DFT results

Calculations on the reaction [C4H9S]* + MoCl5 → Cl* + [C4H9S]MoCl4 at a full inhibitor layer of butanethiol (bound by BuSH + F* → C4H9S* + HF; 4.2 per nm²), less one molecule per cell, on fluorine-functionalized amorphous HfO2 at a coverage of 6.7 F/nm² (1.19 nm² supercell) with HSE06-D3(BJ)//r2SCAN+rVV10 (remark: not checked against measurements; from a constrained structure, not a true saddle; one patch of a glass that a learned potential made; the slab has a lower form; the top may be a constrained point on the way into the layer) yield a transition-state energy (relative to the separated reactants) of -0.61 eV.